Simulation summary

Calculations on the B–O complex (B_Ga–O_As) in GaAs (charge 0, spin 1/2, about C3v symmetry, nucleus: As with 4 Ga at 2.45 to 2.46 Å, 5.85 Å from the atom with the most spin, mean of 3 alike) with r2SCAN on HSE06 geometries (remark: this charge is never the stable one) yield a quadrupole coupling eQVzz/h of ⁷⁵As of 4.03 MHz and a net spin on the atom (in its Voronoi cell) of 0.021 electrons.

With r2SCAN on HSE06 geometries, we obtain for the As–Fe complex (As_N–Fe_Ga) in GaN (charge +1, spin 2, about C3v symmetry, nucleus: As with 1 Fe at 2.30 Å and 3 Ga at 2.32 Å, part of the defect, 2.3 Å from the atom with the most spin) (remark: may be spin-contaminated) a quadrupole coupling eQVzz/h of ⁷⁵As of 220 MHz and a net spin on the atom (in its Voronoi cell) of -0.143 electrons.